With r2SCAN meta-GGA, we obtain for eta-Ti3N2 a density of states within about 0.2 eV of the Fermi level of 0.406 states/eV per atom.
With HSE12s, we obtain for lithium niobate-type zinc metagermanate (shear strain of +1.8% between the [1-100] and [11-20] directions) a theoretical smallest direct gap of 4.147 eV.